## Ag₂HgSiSeS₃ [#31]
r2SCAN results
shear modulus μ: 15 GPa
modulus of elasticity in tension: 42 GPa

## CaPb₃Se₄ [#65]
r2SCAN+rVV10 results
shear modulus μ: 30.4 GPa
modulus of elasticity in tension: 77 GPa

## Zr₅ZnSn₃ [#193]
r2SCAN results
shear modulus μ: 74 GPa
modulus of elasticity in tension: 183 GPa

## Fe₃Pt [#225]
r2SCAN results
shear modulus μ: 78 GPa
modulus of elasticity in tension: 207 GPa

## VNi [#123]
r2SCAN results
shear modulus μ: 92 GPa
modulus of elasticity in tension: 243 GPa

## (NH4)2S5 [P21/c]
r2SCAN+rVV10 results
shear modulus μ: 8 GPa
modulus of elasticity in tension: 21 GPa

## tetragonal indium monotelluride
r2SCAN results
shear modulus μ: 13 GPa
modulus of elasticity in tension: 34 GPa

## Cu3AlS4 [I-42m]
r2SCAN results
shear modulus μ: 23 GPa
modulus of elasticity in tension: 63 GPa

## Sr2NiMoO6 [I4/m]
r2SCAN+U results
shear modulus μ: 61 GPa
modulus of elasticity in tension: 160 GPa

## Ti₃Ir₃Al₂ [#160]
PBEsol results
shear modulus μ: 104 GPa
modulus of elasticity in tension: 268 GPa

## SrMn4O8 [C2/m]
r2SCAN+U results
shear modulus μ: 46 GPa
modulus of elasticity in tension: 116 GPa

## sodium lanthanum oxide (NaLaO₂) [#141]
r2SCAN results
shear modulus μ: 36 GPa
modulus of elasticity in tension: 94 GPa

## Ca(OH)Cl [P63mc]
r2SCAN+rVV10 results
shear modulus μ: 23 GPa
modulus of elasticity in tension: 61 GPa

## V₂B [#140]
r2SCAN results
shear modulus μ: 208 GPa
modulus of elasticity in tension: 490 GPa

## K₄CdAs₂ [#166]
r2SCAN+rVV10 results
shear modulus μ: 8 GPa
modulus of elasticity in tension: 21 GPa

## Ga₂SiS [#164]
r2SCAN+rVV10 results
shear modulus μ: 18 GPa
modulus of elasticity in tension: 47 GPa

## LuMoO₄ [#15]
r2SCAN+U results
shear modulus μ: 80 GPa
modulus of elasticity in tension: 208 GPa

## Ag₂SiSe₃ [#14]
r2SCAN results
shear modulus μ: 14 GPa
modulus of elasticity in tension: 37 GPa

## LaMgGa [#189]
r2SCAN+rVV10 results
shear modulus μ: 37.9 GPa
modulus of elasticity in tension: 92 GPa

## NaSrTeF [P4/nmm]
r2SCAN+rVV10 results
shear modulus μ: 22 GPa
modulus of elasticity in tension: 55 GPa

## 2H-barium nickelate [#194]
r2SCAN results
shear modulus μ: 29 GPa
modulus of elasticity in tension: 80 GPa

## scandium metaphosphate (ScP₃O₉) [#9]
r2SCAN+rVV10 results
shear modulus μ: 39 GPa
modulus of elasticity in tension: 92 GPa

## Cs2LiYBr6 [Fm-3m]
r2SCAN+rVV10 results
shear modulus μ: 13 GPa
modulus of elasticity in tension: 32 GPa

## Y₂Ni₂Ga₇Ge [#38]
r2SCAN results
shear modulus μ: 52 GPa
modulus of elasticity in tension: 132 GPa